First-principles data

| Crystal | Space group | System | Method | Remark | Result |
|---|---|---|---|---|---|
| Ru | Fm3̄m, cubic | biaxial tension, ε_xx = ε_yy, σ_zz = 0, z ⊥ (110) | r2SCAN meta-GGA | - | volume change (at 0.8% biaxial strain) 1.2 %; volume change (at 2% biaxial strain) 2.9 % |
| CdS | F4̄3m, cubic | under uniaxial tension along [100], all other stress components relaxed | r2SCAN meta-GGA | past the first instability in r2SCAN | volume change (at 25% tensile strain) 4.0 %; volume change (at 27.5% tensile strain) 4.8 %; volume change (at 30% tensile strain) 5.6 %; volume change (at 32.5% tensile strain) 6.5 %; volume change (at 35% tensile strain) 7.5 %; volume change (at 37.5% tensile strain) 8.6 % |
| RuSi | Pm3̄m, cubic | fully relaxed (110)[001] shear deformation | r2SCAN meta-GGA | past the first instability in r2SCAN | volume change (at 35% shear strain) 7.4 % |
| AlCo | Pm3̄m, cubic | fully relaxed (110)[001] shear deformation | r2SCAN meta-GGA | run without spin, though a magnetic state lies lower at the highest stress | volume change (at 1.4% shear strain) 0.0 %; volume change (at 3.5% shear strain) 0.1 %; volume change (at 7% shear strain) 0.4 %; volume change (at 10.5% shear strain) 0.9 %; volume change (at 14% shear strain) 1.5 %; volume change (at 17.5% shear strain) 2.3 % |
| Mo | Im-3m | ordered alloy with Zr on 1 of 16 Mo sites, neutral Mo15Zr cell of symmetry Pm-3m, in tension along [100], other stresses relaxed | r2SCAN meta-GGA | - | volume change (at 12.5% tensile strain) 5.3 %; volume change (at 15% tensile strain) 5.8 %; volume change (at 17.5% tensile strain) 6.1 % |
| HfN | Fm3̄m, cubic | under uniaxial tension along [110], all other stress components relaxed | r2SCAN meta-GGA | past the first instability in r2SCAN | volume change (at 20% tensile strain) 10.0 %; volume change (at 22.5% tensile strain) 11.6 %; volume change (at 25% tensile strain) 12.9 %; volume change (at 27.5% tensile strain) 14.4 %; volume change (at 30% tensile strain) 16.1 %; volume change (at 32.5% tensile strain) 18.0 % |
| InP | P6₃mc, hexagonal | WZ, (0001)[21̄1̄0] shear loading, other σ_ij = 0 | r2SCAN meta-GGA | - | volume change (at 1.4% shear strain) 0.0 %; volume change (at 3.5% shear strain) 0.0 %; volume change (at 7% shear strain) -0.1 %; volume change (at 10.5% shear strain) -0.3 %; volume change (at 14% shear strain) -0.6 %; volume change (at 17.5% shear strain) -0.9 % |
| Mo₅Si₃ | I4/mcm, tetragonal | structure type W₅Si₃, shear plane (110), shear direction [001], other σ_ij = 0 | r2SCAN meta-GGA | - | volume change (at 1.4% shear strain) 0.0 %; volume change (at 3.5% shear strain) 0.1 %; volume change (at 7% shear strain) 0.2 %; volume change (at 10.5% shear strain) 0.5 %; volume change (at 14% shear strain) 0.8 %; volume change (at 17.5% shear strain) 1.3 % |
| ZrC | Fm-3m | in shear on (110) along [1-10], other stresses relaxed | r2SCAN meta-GGA | past the first instability in r2SCAN | volume change (at 35% shear strain) 14.0 % |
| AlTi | P4/mmm, tetragonal | CuAu-type (L1₀), relaxed shear in the (111)[112̄] slip system | r2SCAN meta-GGA | run without spin, though a magnetic state lies lower at the highest stress; past the first instability in r2SCAN | volume change (at 14% shear strain) -0.1 %; volume change (at 17.5% shear strain) -0.1 %; volume change (at 21% shear strain) -0.1 %; volume change (at 22.8% shear strain) -0.1 %; volume change (at 24.5% shear strain) -0.1 % |
| AlN | P6₃mc, hexagonal | ordered Te-for-N substitution (1 per 8 N sites), WZ structure, P3m1 Al₈N₇Te cell, charge state q = 0, tension ∥ [0001], other σ_ij = 0 | r2SCAN meta-GGA | - | volume change (at 1% tensile strain) 0.6 %; volume change (at 2.5% tensile strain) 1.7 %; volume change (at 5% tensile strain) 3.4 %; volume change (at 6.2% tensile strain) 4.3 %; volume change (at 7.5% tensile strain) 5.2 %; volume change (at 8.8% tensile strain) 6.2 % |
| Sn | I4₁/amd, tetragonal | A5 (β-Sn) structure, shear system (010)[100], other stress components free to relax | r2SCAN meta-GGA | - | volume change (at 15.8% shear strain) 0.4 %; volume change (at 16.2% shear strain) 0.4 %; volume change (at 16.6% shear strain) 0.3 %; volume change (at 17.5% shear strain) 0.4 % |